First-principles data

- Hf₂VN₃ (P2₁/m): PET-OMat-S (machine-learned potential) V/N 11 A^3/atom